DFT results

| formula | space group | system | functional | result |
|---|---|---|---|---|
| Ta | Im-3m | step along [1-11] on the (110) surface, unreconstructed, one layer high, from the vicinal (6 5 -1) surface with terraces 14.7 Å wide | PBEsol | reduction in step energy per period due to relaxation 135 meV; number of extra broken bonds per step period relative to the terraces (3.41 Å cutoff) 2; translational period parallel to the ledge 2.84 Å; step height 2.32 Å |
| Ir | Fm-3m | step along [011] on the (100) surface, unreconstructed, one layer high, from the vicinal (5 -1 1) surface with terraces 6.8 Å wide | PBEsol | reduction in step energy per period due to relaxation 100 meV; number of extra broken bonds per step period relative to the terraces (3.25 Å cutoff) 1; translational period parallel to the ledge 2.71 Å; step height 1.92 Å |
| Ru | P6₃/mmc | step along [1-210] (that of faces tilted towards (10-10)) on the (10-11) surface, unreconstructed, terrace ending in a close pair of planes, one layer high, from the vicinal (20-21) surface with terraces 8.5 Å wide, lowest-energy edge termination in PBEsol, whose least coordinated atom is Ru with 8 neighbours | PBEsol | reduction in step energy per period due to relaxation -13 meV; number of extra broken bonds per step period relative to the terraces (3.15 Å cutoff) 0.62; translational period parallel to the ledge 2.69 Å; step height 2.04 Å |
| AlRu | Pm-3m | step along [001] on the (110) surface, unreconstructed, one layer high, from the vicinal (320) surface with terraces 10.5 Å wide, lowest-energy edge termination in PBEsol at midway chemical potentials, whose least coordinated atom is Al with 8 neighbours, with 0.5 more Al atoms per period than the crystal and its terraces would have | PBEsol | reduction in step energy per period due to relaxation 190 meV; number of extra broken bonds per step period relative to the terraces (3.09 Å cutoff) 2; translational period parallel to the ledge 2.98 Å; step height 2.11 Å |
| WSi₂ | - | step along [1-11] on the (110) surface, C11b structure, unreconstructed, one layer high, from the vicinal (2 1 -1) surface with terraces 5.9 Å wide, lowest-energy edge termination in PBEsol at midway chemical potentials, whose least coordinated atom is Si with 5 neighbours, stoichiometric | PBEsol | reduction in step energy per period due to relaxation 83 meV; number of extra broken bonds per step period relative to the terraces (3.13 Å cutoff) 4; translational period parallel to the ledge 4.52 Å; step height 2.27 Å |
| MoSi₂ | - | step along [1-11] on the (110) surface, C11b structure, unreconstructed, one layer high, from the vicinal (2 1 -1) surface with terraces 5.9 Å wide, second lowest-energy edge termination in PBEsol at midway chemical potentials, whose least coordinated atom is Si with 5 neighbours, with 1 more Si atom per period than the crystal and its terraces would have | PBEsol | reduction in step energy per period due to relaxation 91 meV; number of extra broken bonds per step period relative to the terraces (3.13 Å cutoff) 4; translational period parallel to the ledge 4.52 Å; step height 2.26 Å |
| W | Im-3m | step along [001] on the (110) surface, unreconstructed, one layer high, from the vicinal (750) surface with terraces 13.4 Å wide | PBEsol | reduction in step energy per period due to relaxation 258 meV; number of extra broken bonds per step period relative to the terraces (3.28 Å cutoff) 2; translational period parallel to the ledge 3.16 Å; step height 2.23 Å |
| Mo | Im-3m | step along [01-1] (that of faces tilted towards (111)) on the (211) surface, unreconstructed, one layer high, from the vicinal (855) surface with terraces 11.7 Å wide | PBEsol | reduction in step energy per period due to relaxation 89 meV; number of extra broken bonds per step period relative to the terraces (3.25 Å cutoff) 1.33; translational period parallel to the ledge 4.42 Å; step height 1.28 Å |
| NiSi₂ | - | B step (close-packed, with a triangular microfacet) on the (111) surface, fluorite structure, unreconstructed, terrace ending in a whole Si-Ni-Si layer, one layer high, from the vicinal (553) surface with terraces 14.3 Å wide, second lowest-energy edge termination in PBEsol at midway chemical potentials, whose least coordinated atom is Ni with 4 neighbours, with 1 fewer Si atom per period than the crystal and its terraces would have | PBEsol | reduction in step energy per period due to relaxation 342 meV; number of extra broken bonds per step period relative to the terraces (2.80 Å cutoff) 3.33; translational period parallel to the ledge 3.81 Å; step height 3.11 Å |
| Rh | Fm-3m | open step along [11-2] on the (111) surface, unreconstructed, one layer high, from the vicinal (243) surface with terraces 8.0 Å wide | PBEsol | reduction in step energy per period due to relaxation 150 meV; number of extra broken bonds per step period relative to the terraces (3.20 Å cutoff) 4; translational period parallel to the ledge 4.62 Å; step height 2.18 Å |
| NiAl | Pm-3m | step along [1-11] on the (110) surface, unreconstructed, one layer high, from the vicinal (6 5 -1) surface with terraces 12.9 Å wide | PBEsol | reduction in step energy per period due to relaxation 169 meV; number of extra broken bonds per step period relative to the terraces (2.98 Å cutoff) 4; translational period parallel to the ledge 4.96 Å; step height 2.02 Å |
| Cu | Fm-3m | A step (close-packed, with a square microfacet) on the (111) surface, unreconstructed, one layer high, from the vicinal (223) surface with terraces 10.2 Å wide | PBEsol | reduction in step energy per period due to relaxation 46 meV; number of extra broken bonds per step period relative to the terraces (3.03 Å cutoff) 2; translational period parallel to the ledge 2.52 Å; step height 2.06 Å |
| CoSi₂ | - | open step along [11-2] on the (111) surface, fluorite structure, unreconstructed, terrace ending in a whole Si-Co-Si layer, one layer high, from the vicinal (153) surface with terraces 5.6 Å wide, lowest-energy edge termination in PBEsol at midway chemical potentials, whose least coordinated atom is Si with 5 neighbours, with 1 more Si atom per period than the crystal and its terraces would have | PBEsol | reduction in step energy per period due to relaxation 132 meV; number of extra broken bonds per step period relative to the terraces (2.76 Å cutoff) 4; translational period parallel to the ledge 6.51 Å; step height 3.07 Å |
| TiN | Fm-3m | A step (close-packed, with a square microfacet) on the N-ended (111) surface, unreconstructed, one layer high, from the vicinal (223) surface with terraces 12.0 Å wide, lowest-energy edge termination in PBEsol at midway chemical potentials, whose least coordinated atom is N with 3 neighbours, with 0.33 fewer N atoms per period than the crystal and its terraces would have | PBEsol | reduction in step energy per period due to relaxation -1139 meV; number of extra broken bonds per step period relative to the terraces (2.53 Å cutoff) 0.0; translational period parallel to the ledge 2.98 Å; step height 2.43 Å |